Simulation summary

| Crystal | System | Theory | Remark | Stable charge state at the VBM of amorphous In₂O₃ [e] |
|---|---|---|---|---|
| V_O + SH complex near the a-HfO₂/a-In₂O₃ interface | z = 0.6 Å into amorphous In₂O₃, with z = 0 at interface 1 | TASK | one site in one model; shallow levels aren't counted; the passivant doesn't stay bonded at the defect; includes a wider rearrangement of the stack; a more oxidized form may be more stable; its depth differs with its charge | 6 |